DFT results

[DFT-LDA] Al₂CaSi₂ (P6₃/mmc), Ge dopant on a Si site (Ge_{Si}), 1 in every 12 substituted: DOS within ~0.4 eV of EF = 0.198 states/eV per atom
[r2SCAN meta-GGA] Pt₃ZrCa₂Ge₄ (P4̄m2), neutral Pt vacancy (V_{Pt}) (5-fold site), 30-site supercell: DOS within ~0.4 eV of EF = 0.420 states/eV per atom
[DFT (PBEsol)] SnAlAu₂Ba (P4/nmm): DOS within ~0.4 eV of EF = 0.486 states/eV per atom
[r2SCAN meta-GGA] Ba4CaSn3O12 (Im-3m): DOS within ~0.4 eV of EF = 0.732 states/eV per atom
[HSE06 hybrid DFT] GaCu₃TiTa (Amm2): DOS within ~0.4 eV of EF = 0.650 states/eV per atom, energy relative to the composition-weighted average of Ti₂Cu₃Ga and Ta₂Cu₃Ga in their Cmmm forms = 58.05 meV/atom
[HSE06 hybrid DFT] Sn₂Sc₅Sb (I4/mcm), neutral Sc vacancy (V_{Sc}) (11-fold site), 32-site supercell (remark: doubtful: the average over energy may be far from the value at the Fermi level itself, and can even change the other way): DOS within ~0.4 eV of EF = 0.752 states/eV per atom
[r2SCAN meta-GGA] Ru2Cu7Al3 (P3m1), neutral Cu vacancy (next to 4 Al, 7 Cu and 3 Ru), 36-atom cell: DOS within ~0.4 eV of EF = 0.471 states/eV per atom
[DFT (PBEsol)] Mg2Mo3O8 (P63mc) (remark: doubtful: a label or description may not fit the structure that was computed): DOS within ~0.4 eV of EF = 0.076 states/eV per atom
[HSE06 hybrid DFT] Zr5Te4 (I4/m), Ru substituting for Zr (12-fold site), 1 in 15: DOS within ~0.4 eV of EF = 0.466 states/eV per atom
[DFT (PBEsol)] La₂AsSe (Pmmn), neutral La vacancy (V_{La}) (next to 2 As and 4 Se), 32-site supercell: DOS within ~0.4 eV of EF = 0.326 states/eV per atom
[DFT (PBEsol)] AuCrSe₄ (P2/m), neutral Se vacancy (V_{Se}) (next to 2 Cr and 1 Se), 24-site supercell: DOS within ~0.4 eV of EF = 0.279 states/eV per atom, total spin moment per cell = 0.007 μ_B, maximum local spin moment = 2.706 μ_B
[r2SCAN+rVV10] NiAs-type SnPt, Mn dopant on a Pt site (Mn_{Pt}), with 12.5% manganese: DOS within ~0.4 eV of EF = 0.392 states/eV per atom, spin polarization P close to the Fermi level = -7.13 %, total spin moment per cell = 3.508 μ_B, maximum local spin moment = 3.766 μ_B
[DFT (PBEsol)] CuPbSrO₂F₂ (Cmcm): DOS within ~0.4 eV of EF = 0.244 states/eV per atom, energy relative to the composition-weighted average of Sr₂CuO₂F₂ and Pb₂CuO₂F₂ in their I4/mmm forms = -6.758 meV/atom
[HSEsol] NbW3 (P42/mmc), neutral W vacancy (12-fold site), 32-atom cell: DOS within ~0.4 eV of EF = 0.506 states/eV per atom
[HSE06+D3(BJ)] VMo₃S₇Te (Pm), Br dopant on a S site (Br_{S}) (site 7 of 7), 1 in every 14 substituted: DOS within ~0.4 eV of EF = 0.167 states/eV per atom
[optB88-vdW] Mo₄Ta₃Ti (P4/mmm): DOS within ~0.4 eV of EF = 0.991 states/eV per atom